* Zr2SSeTe2 (space group Pm, no. 6): LDA density of states within about 0.2 eV of the Fermi level 0.209 states/eV per atom
* BaO6Br2 (space group C2/c, no. 15), (110)-oriented surface, 12.3 Å thick layer: PBEsol ionization energy 6.7 eV
* BaGa2Ge2 (space group Cmcm, no. 63), (010)-oriented surface, 10.7 Å thick layer: optB88-vdW work function 3.6 eV
* AgInGa4Te8 (space group C2, no. 5), cadmium at the gallium position (site 2 of 3), doped with 12.5% cadmium: HSE06 (remark: doubtful: a hybrid seldom loses a moment, so this one has probably kept a false state from its start) computed widest gap near the Fermi level 0.675 eV, computed gap between filled and empty levels 0.000 eV, net spin moment of the cell 0.000 μB, largest spin moment on one atom 0.000 μB